Computed values

lacunar spinel GaTa4Se8, structure optimized with r2SCAN by HSE06 + Boltzmann transport with a constant relaxation time (remark: the same calculation in r2SCAN missed its lab check on Hall coefficients for a constant mean free path) -> ordinary weak-field Hall coefficient at 295 K (negative if electron-like) -20.1 ×10⁻¹⁰ m³/C